Simulation summary

zinc-blende GaP (F-43m), Te on P's site next to interstitial H, charge +1, spin 1/2, about Cs symmetry, nucleus: P with 4 Ga at 2.36 Å, 2.36 Å from the atom with the most spin; r2SCAN on HSE06 geometries (remark: this charge is never the stable one; the isotropic part lacks core polarization); isotropic component of the phosphorus-31 hyperfine tensor 73.6 MHz; ³¹P anisotropic hyperfine coupling constant b (A∥ = a + 2b) 11.6 MHz
InP, Cd–C defect pair (CdIn–CP), charge -1, spin 1/2, about C3v symmetry, nucleus: P with 4 In at 2.55 to 2.61 Å, 3.93 Å from the atom with the most spin, mean of 3 alike; DD-PBE0 on HSE06 geometries (remark: the isotropic part lacks core polarization); isotropic component of the phosphorus-31 hyperfine tensor 37.8 MHz; ³¹P anisotropic hyperfine coupling constant b (A∥ = a + 2b) 16.6 MHz